In₂GaSe₂S (P3m1), neutral V_In center (next to 1 Ga and 3 S), 36-site supercell, all Δμ = 0 relative to the elemental phases
functional: DFT (LDA)
remark: doubtful: it includes the strain energy of another functional's geometry
formation energy: 3.54 eV

(110)-oriented KTiPSe₅ surface (C2/m), 13.5 Å thick film
functional: TASK
VBM depth below vacuum: 5.87 eV